We ran r2SCAN meta-GGA on Rh4InAs3 [Imm2] and found that its electrons per atom (filled shells, Rh 4d) is 8.3, its band centre from the Fermi level (filled shells, Rh 4d) is -2.95 eV, its electrons per atom (filled shells, In 5s) is 1.2, its band centre from the Fermi level (filled shells, In 5s) is -6.02 eV, its electrons per atom (filled shells, In 5p) is 1.9 and its electrons per atom (filled shells, As 4s) is 1.6.
We ran r2SCAN+rVV10 on C2H5NaO6P2Zn [P2_1/c] and found that its elastic constant (C44) is 21.7 GPa, its elastic constant (C55) is 25.0 GPa, its elastic constant (C66) is 22.4 GPa, its elastic constant (C15) is 7.8 GPa, its elastic constant (C25) is 5.1 GPa and its elastic constant (C35) is 5.7 GPa.
We ran r2SCAN+U+rVV10 on K3Ag2NiCl8 [P-3m1] and found that its net moment is 0.1 μB/atom.
We ran r2SCAN meta-GGA on ScNi3 [Pm-3m] and found that its unscreened plasma energy of free electrons is 4.07 eV, its lowest plasmon is 13.15 eV, its sunlight absorbed by an opaque piece is 42 %, its daylight through a 10 nm film is 13 % and its mean interband ε2 from 800 to 2500 nm is 24.
We ran r2SCAN meta-GGA on Pu2F5 [C2/c] and found that its nearest neighbours (Pu–F) is 2.41 Å.
We ran r2SCAN meta-GGA on Ta4MnSi3 [I4/mcm] and found that its energy of formation is -0.6 eV/atom.
When Li3PuN3 [I4/mmm] is calculated with r2SCAN meta-GGA, the energy of formation is -0.9 eV/atom.
When K5BrCl4 [C2/m] is calculated with r2SCAN+rVV10, the elastic constant (C11) is 29.3 GPa, the elastic constant (C12) is 18.7 GPa, the elastic constant (C13) is 12.5 GPa, the elastic constant (C22) is 33.8 GPa, the elastic constant (C23) is 8.2 GPa and the elastic constant (C33) is 39.7 GPa.
When CrNi5Ir2 [Pbam] is calculated with r2SCAN meta-GGA, the energy of formation is 0.0 eV/atom.
When C13H12O3 [P21] is calculated with r2SCAN+rVV10, the elastic constant (C44) is 5.8 GPa, the elastic constant (C55) is 8.6 GPa, the elastic constant (C66) is 5.3 GPa, the elastic constant (C15) is 6.4 GPa, the elastic constant (C25) is -0.1 GPa and the elastic constant (C35) is 3.0 GPa.
When BiAlS3 [P2_1/c] is calculated with r2SCAN+rVV10, the distance to the next valence band is 0.05 eV.
When Sr8Ag2N [C2/m] is calculated with r2SCAN+rVV10, the elastic constant (C46) is -0.3 GPa.